Computed values

Within transition-state theory on optB88-vdW//r²SCAN+rVV10 (no better than guessing on published processes), the initial uptake of bis(cyclopentadienyl)ruthenium after the inhibitor acetylacetone (enol) (100 Pa; a full layer wherever it stays) on bare Ru(0001) vs. a-SiO2 (4.1 OH/nm²) (precursor gas at 10 Pa) (remark: r2SCAN+rVV10 missed its lab check on sticking probabilities; first steps on ideal surfaces, not a film's selectivity; one patch of a glass that a learned potential made; the slab has a lower form; this approach missed its lab check on selectivity; uptake on Ru(0001) may be too high) is found to have a log10[uptake rate on Ru(0001) / uptake rate on SiO2] at 150 °C of 5.1, a log10[uptake rate on Ru(0001) / uptake rate on SiO2] at 250 °C of 3.2 and a log10[uptake rate on Ru(0001) / uptake rate on SiO2] at 350 °C of 1.9.